r2SCAN+rVV10 run on freestanding (100)-oriented tetragonal Hf0.5Zr0.5O2 (P42/nmc) thin film with a thickness of 8 cation layers, orientation referred to a 3.6 Å × 3.6 Å × 5.2 Å cell, cation planes alternately Hf and Zr, 1 surface O per 37 Å² on each face replaced with 2 F apiece (remark: not checked against measurements; it may have no barrier to the lower form; only metastable) finished: surface stress along the cell's 5.18 Å edge (positive if tensile) = -0.61 N/m, surface stress perpendicular to the cell's 5.18 Å edge (positive if tensile) = 1.86 N/m, magnitude of the shear surface stress along the cell's 5.18 Å edge = 0.97 N/m